Computed values

CdAlSbS (space group Cc) | DFT-r2SCAN | r2SCAN high-frequency relative permittivity: 8.25
CuHg2GaS4 (space group I-4) | DFT-r2SCAN | r2SCAN high-frequency relative permittivity: 10.41
AuInSe2 (space group I-42m) | DFT-r2SCAN | r2SCAN high-frequency relative permittivity: 6.56
SrUO2(SeO3)2 (space group P-1) | DFT-r2SCAN | r2SCAN high-frequency relative permittivity: 3.37
Ag2GeO3 (space group P212121) | DFT-r2SCAN | r2SCAN high-frequency relative permittivity: 5.43
NiSi3P4 (space group I-42m) | DFT-r2SCAN | r2SCAN high-frequency relative permittivity: 16.02
orthorhombic lanthanum yttriate (space group Pnma) | DFT-r2SCAN | r2SCAN high-frequency relative permittivity: 4.25
paraelectric strontium bismuth tantalum oxide (space group I4/mmm) | DFT-r2SCAN | r2SCAN high-frequency relative permittivity: 5.46; vs measured: SrBi2Ta2O9 (Cmc21): electronic permittivity 5.3
scandium orthoaluminate perovskite (space group Pnma) | DFT-r2SCAN | r2SCAN high-frequency relative permittivity: 4.11
ordered Mg0.125Zn0.875O (space group P3m1) | DFT-r2SCAN | r2SCAN high-frequency relative permittivity: 4.07
Ca2CdSb2 (space group Pnma) | DFT-r2SCAN | r2SCAN high-frequency relative permittivity: 11.54
Tl2Ti4O9 (space group C2/m) | DFT-r2SCAN | r2SCAN high-frequency relative permittivity: 5.23